DFT results

r²SCAN + dilute-defect thermodynamics run on Zr2Si (space group I4/mcm, tetragonal), Zr_i defect, interstitial void site, not a split interstitial, lowest-energy configuration found (remark: not checked against measurements; uses lower magnetic states in which it wasn't relaxed) finished: effective defect formation energy E_f,eff from the local Arrhenius slope of concentration at 300 °C, stoichiometric compound = 6.29 eV, effective formation energy at 300 °C with 0.2 at.% excess Si = 7.13 eV, effective formation energy at 300 °C with 0.2 at.% excess Zr = 5.13 eV
r²SCAN + dilute-defect thermodynamics run on Ti5Si3 (space group P63/mcm, hexagonal), Vac_Ti defect, site symmetry m2m, multiplicity 6 (remark: this method missed its lab check on diffusion in compounds; uses lower magnetic states in which it wasn't relaxed) finished: effective defect formation energy E_f,eff from the local Arrhenius slope of concentration at 300 °C, stoichiometric compound = 3.48 eV, effective formation energy at 300 °C with 0.2 at.% excess Si = 2.51 eV, effective formation energy at 300 °C with 0.2 at.% excess Ti = 4.08 eV
RPBE + dilute-defect thermodynamics run on RhAl (space group Pm-3m, cubic), Al_i defect, Al-Al dumbbell on the Al site, approximately along ⟨01-1⟩ (remark: not checked against measurements) finished: effective defect formation energy E_f,eff from the local Arrhenius slope of concentration at 300 °C, stoichiometric compound = 7.09 eV, effective formation energy at 300 °C with 0.2 at.% excess Al = 6.33 eV, effective formation energy at 300 °C with 0.2 at.% excess Rh = 7.85 eV
PBEsol + dilute-defect thermodynamics run on PdSi (space group Pnma, orthorhombic), Pd_i defect, interstitial void site, not a split interstitial, lowest-energy configuration found (remark: not checked against measurements) finished: effective defect formation energy E_f,eff from the local Arrhenius slope of concentration at 300 °C, stoichiometric compound = 2.03 eV, effective formation energy at 300 °C with 0.2 at.% excess Pd = 1.22 eV, effective formation energy at 300 °C with 0.2 at.% excess Si = 2.86 eV
RPBE + dilute-defect thermodynamics run on Mo5Si3 (space group I4/mcm), Mo on Si's site, site of multiplicity 4 and symmetry 422 (remark: not checked against measurements) finished: effective defect formation energy E_f,eff from the local Arrhenius slope of concentration at 300 °C, stoichiometric compound = 1.88 eV, effective formation energy at 300 °C with 0.2 at.% excess Mo = 0.87 eV, effective formation energy at 300 °C with 0.2 at.% excess Si = 3.46 eV
r²SCAN + dilute-defect thermodynamics run on Al3V (space group I4/mmm), Al on V's site, D022 structure (remark: not checked against measurements; uses lower magnetic states in which it wasn't relaxed) finished: effective defect formation energy E_f,eff from the local Arrhenius slope of concentration at 300 °C, stoichiometric compound = 2.09 eV, effective formation energy at 300 °C with 0.2 at.% excess Al = 0.27 eV, effective formation energy at 300 °C with 0.2 at.% excess V = 3.45 eV
RPBE + dilute-defect thermodynamics run on RhSi (space group Pnma, orthorhombic), Si_Rh defect (remark: not checked against measurements) finished: effective defect formation energy E_f,eff from the local Arrhenius slope of concentration at 300 °C, stoichiometric compound = 2.67 eV, effective formation energy at 300 °C with 0.2 at.% excess Rh = 5.69 eV, effective formation energy at 300 °C with 0.2 at.% excess Si = 0.00 eV
RPBE + dilute-defect thermodynamics run on W5Si3 (space group I4/mcm, tetragonal), W_Si–Si_i complex, energetically most favorable configuration among those sampled (remark: not checked against measurements) finished: effective defect formation energy E_f,eff from the local Arrhenius slope of concentration at 300 °C, stoichiometric compound = 4.97 eV, effective formation energy at 300 °C with 0.2 at.% excess Si = 5.32 eV, effective formation energy at 300 °C with 0.2 at.% excess W = 4.83 eV
r²SCAN + dilute-defect thermodynamics run on Ni2Al3 (space group P-3m1, trigonal), Ni_i defect, interstitial void site, not a split interstitial, lowest-energy configuration found (remark: not checked against measurements) finished: effective defect formation energy E_f,eff from the local Arrhenius slope of concentration at 300 °C, stoichiometric compound = 0.57 eV, effective formation energy at 300 °C with 0.2 at.% excess Al = 0.91 eV, effective formation energy at 300 °C with 0.2 at.% excess Ni = 0.00 eV
RPBE + dilute-defect thermodynamics run on PtAl (space group P213, cubic), Pt_Al defect (remark: not checked against measurements) finished: effective defect formation energy E_f,eff from the local Arrhenius slope of concentration at 300 °C, stoichiometric compound = 1.40 eV, effective formation energy at 300 °C with 0.2 at.% excess Al = 3.57 eV, effective formation energy at 300 °C with 0.2 at.% excess Pt = 0.00 eV
RPBE + dilute-defect thermodynamics run on NiSi2 (space group Fm-3m), interstitial Ni, in an open site, not as a dumbbell, lowest such form found (remark: not checked against measurements; which defect holds an off-stoichiometry is unsure) finished: effective defect formation energy E_f,eff from the local Arrhenius slope of concentration at 300 °C, stoichiometric compound = 2.19 eV, effective formation energy at 300 °C with 0.2 at.% excess Ni = 1.56 eV, effective formation energy at 300 °C with 0.2 at.% excess Si = 2.89 eV
PBEsol + dilute-defect thermodynamics run on Ta2Si (space group I4/mcm, tetragonal), Vac_Ta defect (remark: the same calculation in r2SCAN missed its lab check on diffusion in compounds) finished: effective defect formation energy E_f,eff from the local Arrhenius slope of concentration at 300 °C, stoichiometric compound = 2.80 eV, effective formation energy at 300 °C with 0.2 at.% excess Si = 1.97 eV, effective formation energy at 300 °C with 0.2 at.% excess Ta = 3.90 eV